{"formula": "Al2BeSiN4", "sg": "I-42m", "xc": "SevenNet-0 (machine-learned potential)", "remark": "without LO-TO splitting", "maximum zone-center phonon frequency (no LO-TO splitting) [cm^-1]": 775}
{"formula": "Cd2Zn5S7", "sg": "R3m", "xc": "r²SCAN", "remark": "without LO-TO splitting", "maximum zone-center phonon frequency (no LO-TO splitting) [cm^-1]": 346}
{"formula": "Sc2Ba3O6", "sg": "I4/mmm", "xc": "GGA-PBEsol", "remark": "without LO-TO splitting", "maximum zone-center phonon frequency (no LO-TO splitting) [cm^-1]": 630}
{"formula": "GaZnPdCu", "sg": "F-43m", "xc": "GGA-PBEsol", "remark": "without LO-TO splitting", "maximum zone-center phonon frequency (no LO-TO splitting) [cm^-1]": 186}
{"formula": "MgSrSe4", "sg": "I222", "xc": "r2SCAN+D3(BJ)-ATM", "remark": "without LO-TO splitting", "maximum zone-center phonon frequency (no LO-TO splitting) [cm^-1]": 251}
{"formula": "CdCl2-type NiO2", "xc": "LDA+U", "remark": "without LO-TO splitting", "maximum zone-center phonon frequency (no LO-TO splitting) [cm^-1]": 697}
{"formula": "AgCo2Zr2", "sg": "Immm", "case": "+1.5% equibiaxial strain in (001), other strain components zero", "xc": "PET-OMat-S (machine-learned potential)", "remark": "without LO-TO splitting", "maximum zone-center phonon frequency (no LO-TO splitting) [cm^-1]": 251}
{"formula": "SiBiTe3", "sg": "P-31m", "xc": "rVV10", "remark": "without LO-TO splitting", "maximum zone-center phonon frequency (no LO-TO splitting) [cm^-1]": 464}
{"formula": "MgBaOPo", "sg": "P63mc", "case": "+1% (0001) biaxial strain", "xc": "HSE", "remark": "without LO-TO splitting", "maximum zone-center phonon frequency (no LO-TO splitting) [cm^-1]": 635}
{"formula": "PbNiCa", "sg": "P4/nmm", "xc": "PET-OMat-S (machine-learned potential)", "remark": "without LO-TO splitting", "maximum zone-center phonon frequency (no LO-TO splitting) [cm^-1]": 171}
{"formula": "Hf3BN", "sg": "R3m", "xc": "GGA-PBEsol", "remark": "without LO-TO splitting", "maximum zone-center phonon frequency (no LO-TO splitting) [cm^-1]": 622}
{"formula": "Ti2WNbC4", "sg": "P4mm", "xc": "PET-MAD-S 1.6 (machine-learned potential)", "remark": "without LO-TO splitting", "maximum zone-center phonon frequency (no LO-TO splitting) [cm^-1]": 634}
{"formula": "MoCuO4-III", "case": "-4.5% equibiaxial strain in (010), other strain components zero", "xc": "PET-OMat-S (machine-learned potential)", "remark": "not the ground state; without LO-TO splitting", "maximum zone-center phonon frequency (no LO-TO splitting) [cm^-1]": 847}
{"formula": "InAl2AsBi2", "sg": "P3m1", "case": "on the lattice of InAl2AsSb2", "xc": "PET-MAD-S 1.6 (machine-learned potential)", "remark": "without LO-TO splitting", "maximum zone-center phonon frequency (no LO-TO splitting) [cm^-1]": 330}
{"formula": "KLi2PS4", "sg": "I-42m", "case": "on the lattice of KLi2AsS4", "xc": "HSE", "remark": "without LO-TO splitting", "maximum zone-center phonon frequency (no LO-TO splitting) [cm^-1]": 547}
{"formula": "MoNbSi4", "sg": "C2/m", "xc": "SevenNet-l3i5 (machine-learned potential)", "remark": "without LO-TO splitting", "maximum zone-center phonon frequency (no LO-TO splitting) [cm^-1]": 455}